Compound  System  Theory  Remark  Result
bare (111) slab of bixbyite-phase In2O3  surface In atom (bonded to 5 O, and to S of the adsorbate; 0.8 Å below the adsorbate-free surface's top heavy atom; one of 2 alike) beside reacted EtSH (split into C2H5S (on In) and H (on O)), adsorbed at a surface density of 0.56 × 10¹⁴ per cm²  r2SCAN+rVV10  other products may be lower  shortest In-O bond distance 2.13 Å; maximum In–O bond length 2.33 Å; r(In_surf–S_ads) 2.65 Å
bare amorphous InGaZnO4  surface In atom (bonded to 4 O; 0.7 Å below the adsorbate-free surface's top heavy atom) beside reacted GaEt3 (split into C4H10Ga (on O) and C2H5 (on Ga)), coverage 0.86 per nm²  r2SCAN+rVV10  one small patch, and a learned potential made the glass; other products may be lower  shortest In-O bond distance 1.97 Å; maximum In–O bond length 2.28 Å